α-GaN, Mn–Mg defect pair (Mn_Ga–Mg_Ga), charge +1, spin 1, about Cs symmetry, nucleus: Mn with 4 N at 1.76 to 1.82 Å, part of the defect and with the most spin by DD-PBE0 on HSE06 geometries (remark: not checked against measurements) -> e²Qq/h (⁵⁵Mn) 8.42 MHz